Calculated properties

r2SCAN+U gives MnBO3 (space group P-1) a mean atomic volume of 9.1 Å³/atom.
r²SCAN predicts that WIrZn (space group P4/nmm) has an elastic stiffness C11 of 468 GPa, an elastic stiffness C12 of 97.5 GPa, an elastic stiffness C13 of 154 GPa, an elastic stiffness C33 of 250 GPa, an elastic stiffness C44 of 101 GPa and an elastic stiffness C66 of 88.0 GPa.